Computed values

Calculations on a neutral Sb vacancy in InAl4P4Sb (R3m) (40-atom cell) with DFT-r2SCAN yield a net spin moment of the cell of 1 μB and a largest spin moment on one atom of 0.190 μB.